DFT results

When Ni2GeSi (P21) is calculated with HSE, the D(E) averaged from about 0.2 eV below to about 0.2 eV above EF is 0.225 states/eV per atom. When LaPd4Al3 (C2/m, #12) (ε_biax = -1% in the (0001) plane) is calculated with GGA-PBEsol (remark: doubtful: it relaxed to a cell whose proportions differ from the given one's by over 8%), the D(E) averaged from about 0.2 eV below to about 0.2 eV above EF is 0.507 states/eV per atom, the energy difference ΔE with respect to the unstrained lattice is 2.533 meV per atom and the mean in-plane normal stress in the tension-positive convention is -2.261 GPa. We ran optB86b-vdW on CaTaN2 (I41/amd, #141) and found that its D(E) averaged from about 0.2 eV below to about 0.2 eV above EF is 0.314 states/eV per atom. We ran r²SCAN on Mg2Y6N (Fm-3m, #225) (ε_biax = -0.8% in the (001) plane) and found that its D(E) averaged from about 0.2 eV below to about 0.2 eV above EF is 0.792 states/eV per atom, its energy difference ΔE with respect to the unstrained lattice is 1.052 meV per atom and its mean in-plane normal stress in the tension-positive convention is -0.787 GPa. When Cu2TeS (Cmc21, #36) (lattice parameters set to Ag2TeS values) is calculated with vdW-DF-cx (remark: doubtful: a control may not isolate what it is meant to, or may not be quite as described), the D(E) averaged from about 0.2 eV below to about 0.2 eV above EF is 0.235 states/eV per atom. When Nb8Tl (I4/mmm) is calculated with rMS-RPBEl, the D(E) averaged from about 0.2 eV below to about 0.2 eV above EF is 1.036 states/eV per atom. We ran MVS on RuPtAgAl (F-43m, #216) (remark: doubtful: the average over energy may be far from the value at the Fermi level itself, and can even change the other way) and found that its D(E) averaged from about 0.2 eV below to about 0.2 eV above EF is 0.784 states/eV per atom. We ran GGA-PBEsol on TiV4Pt3 (Cmmm, #65) and found that its D(E) averaged from about 0.2 eV below to about 0.2 eV above EF is 1.060 states/eV per atom.